Computed values

| crystal | case | theory | binding energy of occupied level 7 counted down from the HOMO, degenerate levels counted once [eV] | binding energy of occupied level 8 counted down from the HOMO, degenerate levels counted once [eV] | binding energy of occupied level 9 counted down from the HOMO, degenerate levels counted once [eV] | binding energy of occupied level 10 counted down from the HOMO, degenerate levels counted once [eV] |
|---|---|---|---|---|---|---|
| gaseous Si(CF3)Cl3 | name: trichloro(trifluoromethyl)silane | G0W0@ωB97X-D3(BJ)//ωB97X-D3(BJ) | 15.5 | 16.0 | 17.1 | 17.8 |